Simulation summary

LDA run on InCu2Sb (space group P4/mmm) finished: density of states within about 0.2 eV of the Fermi level = 0.434 states/eV per atom, mean Fermi velocity = 9.730 10⁵ m/s
MACE-MPA-0 (machine-learned potential) run on MgAlInSnO6 (space group R3) finished: formation energy = -2.31 eV per atom
HISS run on U2PtC2 (space group I4/mmm) finished: density of states within about 0.2 eV of the Fermi level = 0.168 states/eV per atom, spin polarisation near the Fermi level = 41.61 %, largest spin moment on one atom = 1.661 μB
HSE12s run on La2SiO5 (space group C2/c) finished: electron effective mass = 0.68 electron masses
HSE06 run on In3Ga2P4As (space group I-4m2) finished: lattice constant a = 4.066 Å, lattice constant c = 29.02 Å, density = 4.725 g/cm³, mean distance to the nearest neighbour = 2.469 Å, shortest distance from As to its first shell of neighbours = 2.593 Å, longest distance from As to its first shell of neighbours = 2.593 Å
PET-OMat-S (machine-learned potential) run on Nb5Ir7 (space group Pmm2), ε_biax = +3.6% in the (001) plane finished: volume = 16.6 Å³ per atom
rev-vdW-DF2 run on PbSrAsBr (space group R3m) finished: lowest optical phonon at the zone centre (negative if imaginary) = 61.80 cm⁻¹, onset of strong absorption (10 per μm) = 1.931 eV, reflectance at 589 nm = 32.94 %, refractive index at 589 nm = 3.583, extinction coefficient at 589 nm = 0.608, refractive index at 193 nm = 1.056
rVV10 run on C12H8O2S (space group C2/c), P = 1.5 GPa finished: electron effective mass = 3.08 electron masses
mTASK run on Ge4SSe2Te (space group P4mm) (remark: doubtful: the gap is so narrow that the bands may be inverted) finished: hole mass (harmonic mean over directions) = 0.054 m_e
SCAN run on RuAgF6 (space group R-3), +1.2% strain applied along the [0001] axis (remark: doubtful: the run may have ended in a false, metastable or unconverged electronic or spin state) finished: magnetic moment = 0.06 μB per atom
evGW0@r2SCAN run on SrZrN2 (space group R-3m) finished: calculated smallest direct gap = 1.404 eV
r2SCAN+D3(BJ) run on silver gallium diselenide (space group R-3m) finished: calculated band gap = 0.40 eV; vs experiment: AgGaSe2 (I-42d): band gap 1.83 eV (direct)
r2SCAN+SOC run on Cu2Ag (space group I4/mmm), fixed Pd2Ag cell finished: density of states within about 0.2 eV of the Fermi level = 0.313 states/eV per atom
LDA run on dinickel trioxide (space group Ia-3) (remark: doubtful) finished: volume = 8.8 Å³ per atom
HSE06+D3(BJ) run on GeSeS (space group P-4m2) finished: calculated band gap = 0.94 eV
GGA-PBEsol run on ZnN6 (space group C2), P = 4 GPa finished: hole mass (harmonic mean over directions) = 2.829 m_e, median energy of the optical transitions = 5.677 eV
PET-OMAD-S (machine-learned potential) run on ordered In0.6Sc0.4N (space group C2/m) (remark: without LO-TO splitting) finished: highest zone-center phonon = 545 cm⁻¹
GGA-PBEsol run on Co3Zn2B2 (space group Cmmm), fixed Co3Al2B2 cell finished: longitudinal speed of sound in a polycrystal = 5.925 km/s, transverse speed of sound in a polycrystal = 3.020 km/s, elastic Debye temperature = 474.8 K
LDA run on La4SnPbO10 (space group P2/m) finished: electron effective mass = 0.36 electron masses
PET-OMat-S (machine-learned potential) run on Ba2CaAs2 (space group Cmc21) finished: shear modulus (Hill average) = 16.35 GPa, Young's modulus (Hill average) = 41.51 GPa, Poisson's ratio (Hill average) = 0.270, longitudinal speed of sound in a polycrystal = 3.510 km/s, transverse speed of sound in a polycrystal = 1.972 km/s, elastic Debye temperature = 196.6 K
MS1 run on Nb5Au3 (space group P4/mmm) finished: density of states within about 0.2 eV of the Fermi level = 0.689 states/eV per atom
vdW-DF run on CrBiO3 (space group Pm-3m) finished: magnetic moment = 0.00 μB per atom; vs experiment: CrBiO3 (C2/c): saturation moment per atom 0.01 μB (in a saturating field, approximate weak net moment of antiferromagnet, below 120 K)
HISS run on Sb2InSn (space group P4/mmm) finished: volume = 28.0 Å³ per atom
HSE06 run on FrKNaSb (space group P-3m1) finished: volume = 44.4 Å³ per atom